DFT results

Formula & Space group & Case & Method & Computed largest energy gap near the Fermi level [eV] & Computed highest occupied to lowest unoccupied eigenvalue gap [eV] \\
\hline
CaO8Zn7 & P3m1, no. 156 & S substituting for O (SO) (site 1 of 4), with 12.5% sulfur & r²SCAN & 1.521 & 1.521 \\
Ge4SSe7Sn4 & Pm, no. 6 & Br substituting for Se (BrSe) (site 5 of 5), 1 out of 14 & optB88-vdW & 0.531 & 0.000 \\